Computed values

r2SCAN+rVV10 predicts that the (101) face of CeTeCl (Pnma) (Cl-terminated, with Ce beneath) has a filled surface states above valence top of 0.41 eV and a tensile surface stress averaged over directions of 1.0 N/m. DFT (r2SCAN) gives the (10-11) face of NiAs-type chromium antimonide (Cr-terminated, with Sb beneath) a work function of 3.64 eV. DFT (r2SCAN) gives the (100) face of ZnB3O7H3 (P2_1/c) (O-terminated, with BH beneath, from the bulk band edges) an electron affinity of 2.43 eV. r2SCAN with HSE06 band edges gives In-site Mg in AlInCu2S4 (I-4) a transition level above valence band (0/-1) of 0.14 eV and a transition level below conduction band (0/-1) of 1.92 eV.